DFT results

Compound, Space group, Case, Method, Computed band gap Eg [eV]
Ru₂C, #58, on the lattice of Co2C, rMS-RPBEl, 0.0